Calculated properties

When undoped BaZrO3 (cubic perovskite, Pm-3m) is measured, the band gap is 5.33 eV. DFT-HSE06 predicts that tin on the zirconium site in BaZrO3 (barium zirconium oxide) in I4/mcm (1 out of 8) (remark: doubtful) has a theoretical largest gap near EF of 4.864 eV and a theoretical energy of the lowest unoccupied state relative to the highest occupied state of 4.864 eV.